Calculated properties

crystal & space group & case & theory & remark & result & measured \\
\hline
CuAu-I-type MnPt & - & -0.8% uniaxial strain along [001] & r²SCAN & - & net spin moment 0.00 Bohr magnetons per atom & - \\
BiBa$_4$P$_3$O$_{10}$ & No. 1 & - & GGA-PBEsol & - & static dielectric constant κ 19.2 & - \\
VClBr$_3$ & No. 31 & at 4 GPa & rVV10 & - & net spin moment 0.20 Bohr magnetons per atom & - \\
ordered YInSe$_{1.5}$S$_{1.5}$ & No. 8 & - & LDA & - & hole effective mass (harmonic mean over directions) 0.522 m_0 & - \\
CdSiF$_6$ & No. 148 & on the lattice of HgSiF6 & r²SCAN & - & minimum optical phonon frequency ω$_{min}$ at the Γ point (imaginary modes negative) 118.8 1/cm; direction-averaged optical dielectric constant 2.101; direction-averaged n(0) 1.450; n$_e$ − n$_o$ 0.011 & - \\
zinc-blende cobalt mononitride & - & at 6 GPa & HISS & - & density of states within about 0.2 eV of the Fermi energy 0.598 states/eV per atom; mean Fermi speed 5.796 10⁵ m/s & - \\
ordered In$_{0.5}$Ga$_{0.5}$As & No. 8 & - & HSE & - & calculated lowest direct band-gap energy E$_{dir}$ 0.664 eV & In0.5Ga0.5As (alloy, F-43m): band gap = 0.81 eV \\
Mg2Hg3STe4 & R3m & - & HSE & - & calculated band gap 0.34 eV & - \\
TiGe & No. 63 & - & HSE & - & density of states within about 0.4 eV of the Fermi energy 0.320 states/eV per atom; maximum phonon frequency at Γ (simulation cell) 321.7 1/cm & - \\
ordered Mg$_{0.25}$Cd$_{0.75}$S$_{0.5}$Se$_{0.5}$ & No. 160 & - & PET-OMat-S (machine-learned potential) & without LO-TO splitting & ω$_{max}$(Γ) 279 1/cm & - \\
ordered CaSe$_{0.8}$Te$_{0.2}$ & No. 87 & - & r²SCAN0 & - & calculated band gap 3.80 eV & - \\
AlPtNiMn & No. 216 & - & HSE & doubtful: the run may have ended in a false, metastable or unconverged electronic or spin state & net spin moment 1.40 Bohr magnetons per atom & - \\
HfK$_2$Cl$_4$Br$_2$ & No. 87 & - & GGA-PBEsol & - & minimum optical phonon frequency ω$_{min}$ at the Γ point (imaginary modes negative) 30.42 1/cm; direction-averaged optical dielectric constant 3.115; direction-averaged n(0) 1.765; n$_e$ − n$_o$ 0.048 & - \\
Ga$_2$At$_3$ & No. 141 & - & HSE & - & volume per atom 37.7 Å³ per atom & - \\
ordered Ge$_{0.5}$Si$_{0.5}$O$_2$ & No. 65 & -0.8% biaxial strain in the (010) plane & vdW-DF2 & - & calculated lowest direct band-gap energy E$_{dir}$ 2.201 eV & - \\
Y$_2$TeH$_4$ & No. 166 & - & r²SCAN+D3(BJ) & - & volume per atom 13.6 Å³ per atom & - \\
K3OI & Pm-3m & - & GGA-PBEsol & doubtful & static dielectric constant κ 9.3 & - \\
Zn$_3$Cd$_4$S$_6$Se & No. 160 & - & MACE-MPA-0 (machine-learned potential) & - & minimum optical phonon frequency ω$_{min}$ at the Γ point (imaginary modes negative) 23.05 1/cm & - \\
Os$_2$Ca$_2$Ge$_2$C & No. 12 & +3.6% shear strain between [010] and [001] & PET-OMAD-S (machine-learned potential) & - & ΔE vs. the undeformed cell 4.018 meV atom⁻¹; shear stress 2.013 GPa & - \\
BaSrScSbO6 & Cm & - & SevenNet-l3i5 (machine-learned potential) & - & maximum phonon frequency at Γ (simulation cell) 727.1 1/cm & - \\
TaBiBa$_2$O$_6$ & No. 12 & - & BEEF-vdW & - & volume per atom 16.3 Å³ per atom & - \\
Nb6MoZn & I4/mmm & - & SG4 & - & calculated band gap 0.00 eV & - \\
Na2NiPd2 & C2/m & - & r²SCAN & - & density of states within about 0.4 eV of the Fermi energy 0.609 states/eV per atom; spin polarisation in the vicinity of the Fermi level -57.84 %; largest local magnetic moment (spin contribution) 1.073 μ_B & - \\
AlCaSr$_2$ & No. 99 & - & GGA-PBEsol & - & unit-cell parameter a 3.903 Å; c-axis length 9.893 Å; D$_{calc}$ 2.670 g cm⁻³; mean NN distance 3.432 Å & - \\